Computed values

With r2SCAN + spin-orbit coupling, we obtain for tetragonal CrNi$_9$Ge$_2$ in P4/mmm a μ$_{orb}$ of Cr (spins ∥ c) of -0.004 μ_B and a Cr orbital magnetic moment (spin quantization axis along a) of 0.004 μ_B.